DFT results

Q: What does transition-state theory on optB88-vdW//r2SCAN+rVV10 give for the reaction O-H* + Ru(acac)2(CO)2 → O-Ru(acac)(CO)2* + Hacac (Ru(acac)2(CO)2 = bis(acetylacetonato)dicarbonylruthenium) at a full inhibitor layer of bis(dimethylamino)dimethylsilane (bound by SiMe2(NMe2)2 + H* → SiC4H12N* + C2H7N; 0.7 per nm²) on model SiOCH: methylated a-SiO<sub>2</sub>, 2.8 Si-CH<sub>3</sub> nm⁻², 1.4 OH nm⁻² (1.45 nm² surface unit cell, gas-phase pressure of 10 Pa) (remark: not checked against measurements; from a constrained structure, not a true saddle; one patch of a glass that a learned potential made; the slab may have a lower form; with estimated vibrations)?
A: The log10 of the net rate per site in s⁻¹ at 150 °C, for this reaction in the absence of competing ones is -13.1, the log10 of the net rate per site in s⁻¹ at 250 °C, for this reaction in the absence of competing ones is -10.1 and the log10 of the net rate per site in s⁻¹ at 350 °C, for this reaction in the absence of competing ones is -8.1.

Q: What does r2SCAN ΔSCF give for an O atom (of a hydroxyl; neighbours In at 2.08 Å (which has 4 O), In at 2.15 Å (5 O); H at 0.981 Å; 0.98 Å from the defect) at an O vacancy holding two H (charge +2; as one H on metal and a hydroxyl; the missing O was bonded to 4 In; nearest metals In at 2.3 Å, In at 2.3 Å, In at 2.3 Å, In at 2.6 Å and Ga at 3.6 Å) in amorphous InGaZnO4 of low density (5.53 g/cm³) (remark: a learned potential made the glass; without the cell's charged background, about 0.2 eV higher per unit of positive charge)?
A: The O 1s core-level binding energy shift relative to the O average in the defect-free film is 1.07 eV.

Q: What does B2GP-PLYP-D3(BJ)//ωB97X-D3(BJ) give for Br-atom loss on electron ionization of gaseous ZrClBr (products: ZrCl⁺ + Br + 2 e⁻) (remark: not checked against measurements)?
A: The 0 K thermochemical threshold energy is 11.29 eV.

Q: What does r2SCAN+rVV10 give for a C atom (bonded to O and 2 C) of intact adsorbed acetylacetone (enol) on bare, unpassivated (-111) surface of the monoclinic polymorph of HfO<sub>2</sub> (adsorption density 0.76 nm⁻²) (remark: at best metastable, as a reacted form is lower)?
A: The C–O bond length is 1.31 Å, the shortest C–C bond is 1.39 Å, the C-C bond length (max) is 1.50 Å and the height along the surface normal, measured from the adsorbate-free slab's topmost heavy atom is 1.3 Å.

Q: What does r2SCAN+rVV10//rev-vdW-DF2 give for the reaction N2H4* → NH2NH* + H* on Ru(0001) precovered with 1.9 (Cp) per nm² (1.59 nm² cell) (remark: the same calculation in rev-vdW-DF2 missed its lab check on clean surfaces' barriers; any barrier to entering the layer is left out)?
A: The transition-state energy referenced to the vapor-phase reactant is -0.58 eV.

Q: What does DFT (PBEsol) give for N at the Cu(111)/Ru(0001) coincidence interface (interfacial solute density of one atom per 0.72 nm², 13:12 surface cells in coincidence at 16.1°, ruthenium layer strained by -2.7% and -2.7%) (remark: the same calculation in r2SCAN missed its lab check; an idealized interface, with no sites tried inside the Ru; the conductor would break within itself first)?
A: The Rice-Wang change in work of separation per solute atom, solute on the Ru fracture surface (negative if embrittling) is -1.26 eV.

Task: estimate the RPBE result for a single Ta adatom on Ni(111) (remark: the same calculation in r2SCAN+rVV10 missed its lab check on metal adatoms).
Answer: ΔE<sub>ads</sub> from the free atom (negative = exothermic) -5.912 eV

Task: estimate the rev-vdW-DF2 result for SiHI on the (321) surface of molybdenum (remark: this method missed its lab check; some starts fell apart, so it may be short-lived).
Answer: formation energy (gas-phase references: SiH<sub>4</sub>, HI, H<sub>2</sub>) -2.51 eV

Q: What does DFT (PBEsol) give for SrTiO<sub>3</sub> perovskite (T = 0 K, single domain, constant-strain conditions, stress-free R3c geometry, pseudo-cubic c ≥ b ≥ a) (remark: the same calculation in r2SCAN+rVV10 missed its lab check; a very soft mode makes the permittivity uncertain along one axis; functionals disagree on whether it's polar; the soft mode is very sensitive to the pseudopotentials; the cell is polar, so this may be a frozen ferroelectric's response; its symmetry isn't settled; omits the quantum motion that keeps real SrTiO3 non-polar)?
A: The smallest eigenvalue of the static dielectric tensor is 158, the second-largest eigenvalue of the total (electronic + ionic) dielectric tensor is 385 and the maximum principal static relative permittivity is 419.

Task: estimate the TASK result for an O vacancy near the interface of SiO<sub>2</sub> on Si<sub>0.75</sub>Ge<sub>0.25</sub>(001) strained to Si (3.0 Å from interface 2 in a-SiO<sub>2</sub>, coordinated by 2 Si) (remark: one site in one model; shallow levels aren't counted).
Answer: defect charge q stable over the whole Si<sub>0.75</sub>Ge<sub>0.25</sub> bandgap 0.00 e

Task: estimate the r2SCAN+rVV10 with PBEsol's Born charges and ε∞ result for CaTiO<sub>3</sub> perovskite ((001) film at -2% biaxial strain, space group Pm, pseudocubic axes a ≤ b, single domain at 0 K and fixed strain) (remark: this method missed its lab check; functionals disagree over twofold along one direction; the cell is polar, so this may be a frozen ferroelectric's response; r2SCAN+rVV10 overestimates undoped CaTiO3's permittivity).
Answer: average static permittivity ⟨ε<sub>s</sub>⟩ 73.2, static dielectric constant perpendicular to the film 73.5, a-axis static dielectric constant 72.6, ε<sub>b</sub>(0) 73.5 and static permittivity ε<sub>c</sub> 73.5

Q: What does a collision-limit estimate on r2SCAN-D4//PBE0-D3(BJ) give for the gas-phase reaction GeH2Me2 → GeHMe2 + H (remark: not checked against measurements)?
A: The log10(k∞,max/s⁻¹) at 200 °C is -21.0, the log10(k∞,max/s⁻¹) at 300 °C is -14.3 and the log10(k∞,max/s⁻¹) at 400 °C is -9.6.